Computed values

LaYTa₂O₈ (P2)
functional: DFT (PBEsol)
electron effective mass m*: 1.66 m_0

Sr₂ZrSnO₆ (P4/mbm)
functional: DFT (PBE)
electron effective mass m*: 0.38 m_0

ordered CaSnSi₀.₅Ge₀.₅O₅ (C2)
functional: DFT (PBEsol)
electron effective mass m*: 0.38 m_0

In4Al3GaP4As4 (P1)
functional: DFT (PBEsol)
electron effective mass m*: 0.08 m_0

RbYCdAs₂ (Cmc2₁)
functional: DFT (PBE)
electron effective mass m*: 0.34 m_0

BaSrZrSnO6 (I4/mmm)
functional: DFT (PBEsol)
electron effective mass m*: 0.32 m_0

ordered Mo₀.₅W₀.₅Se₁.₅Te₀.₅, sheet
functional: DFT (PBEsol)
electron effective mass m*: 0.86 m_0

24H-CdI2 (P3m1), sheet, 2 layers
functional: r2SCAN+D3(BJ)
electron effective mass m*: 0.46 m_0

Ga2TeS (R3m)
functional: rev-vdW-DF2
electron effective mass m*: 0.19 m_0

Li2BiAsO6 (R3)
functional: SCAN
electron effective mass m*: 0.51 m_0

HfPbSi4N8 (P1)
functional: r2SCAN meta-GGA
electron effective mass m*: 0.45 m_0

SnSi₂Ge₃ (I4̄m2)
functional: GLLB-SC
electron effective mass m*: 0.21 m_0